First-principles data

We ran r²SCAN on ZnInAlTe$_3$Se (P1) (remark: signs depend on the cell's orientation) and found that its frequency-doubling coefficient d$_{13}$ is -2.42 pm/V, its frequency-doubling coefficient d$_{11}$ is -1.66 pm/V, its frequency-doubling coefficient d$_{33}$ is -1.66 pm/V and its frequency-doubling coefficient d$_{16}$ is -0.97 pm/V. When HfOSe (P2$_1$3) is calculated with r²SCAN (remark: signs depend on the cell's orientation), the frequency-doubling coefficient d$_{14}$ is 26.3 pm/V.